ordered Mg0.5Zn0.5Zr2 [P4/mmm] | LDA (VWN) | calculated band gap: 0.00 eV
dilithium selenide [Fdd2] | PBEsol | calculated band gap: 2.70 eV
TiIrCuAl6 [P4mm] | PBEsol | cell volume per atom: 17.2 Å³ per atom
ordered PtTeSe0.5S0.5 [Pm] | AM05 | cell volume per atom: 21.3 Å³ per atom